La₈PdPt₅ (I-4) | r²SCAN | D(EF) with spin-orbit interaction 1.05 per eV per atom
Zr₄Sn₂CN (P-3m1) | r²SCAN | D(EF) with spin-orbit interaction 0.35 per eV per atom
Au6InGa (P4/mmm) | r²SCAN | D(EF) with spin-orbit interaction 0.32 per eV per atom
Hf₂ZrPdCu₂Al₃ (Amm2) | r²SCAN | D(EF) with spin-orbit interaction 0.39 per eV per atom
LaScPt2Al (I-4m2) | r²SCAN | D(EF) with spin-orbit interaction 0.76 per eV per atom | cohesive energy per atom with spin-orbit coupling (SOC) 5.52 eV per atom
Ni₅IrZn₂ (P-1) | r²SCAN | D(EF) with spin-orbit interaction 0.76 per eV per atom | cohesive energy per atom with spin-orbit coupling (SOC) 4.11 eV per atom
Zr₃NiIr₂ZnGa₂ (Amm2) | r²SCAN | D(EF) with spin-orbit interaction 0.57 per eV per atom
Ti₂CoIr (P4/mmm) | r²SCAN | D(EF) with spin-orbit interaction 0.58 per eV per atom | cohesive energy per atom with spin-orbit coupling (SOC) 5.80 eV per atom
Rb2Cu2MnTe4 (C2/m) | r2SCAN+rVV10 | D(EF) with spin-orbit interaction 0.31 per eV per atom
La₅GeBi₄ (I4/m) | r2SCAN+rVV10 | D(EF) with spin-orbit interaction 0.40 per eV per atom
Mg₂InSn (P4/mmm) | r²SCAN | D(EF) with spin-orbit interaction 0.36 per eV per atom
Co₄AuAl₅ (P4/mmm) | r²SCAN | D(EF) with spin-orbit interaction 0.24 per eV per atom